Within DFT (r2SCAN), Se at the I position (site 2 of 2) in K2ScTlI6 (space group R3, rhombohedral) (sublattice concentration 1/24) is found to have a ΔE_sub of 1.74 eV.

Within DFT (r2SCAN), Sn at the Si position in CrB-type YSi (space group Cmcm, orthorhombic) (sublattice concentration 1/16) is found to have a ΔE_sub of 0.50 eV.

Within SevenNet-l3i5 (machine-learned potential), C substituting for N (next to 4 Al) in Ga2Al3N4P (space group I-4m2) (1 in 20) is found to have a ΔE_sub of 2.89 eV.

Nb substituting for Mg in chalcopyrite MgSiP2 (space group I-42d) (1 in 10) was studied in MACE-MPA-0 (machine-learned potential), where its ΔE_sub equals 1.40 eV.